Calculations on Mg8CuAg7Sb8 (C2) (temperature: 200) with r2SCAN+rVV10 yield a κL,c(200 K) from DFT (r2SCAN) + phonon BTE of 0.74 W/m·K.